DFT results

Task: estimate the GGA-PBE result for Ba3SrCa2Mo2O12 in P-4m2 (remark: doubtful: the cell and its end members may not have kept one structure).
Answer: ΔH_mix relative to Ba2CaMoO6 (Fm-3m) and Sr2CaMoO6 (Fm-3m) 0.996 meV per atom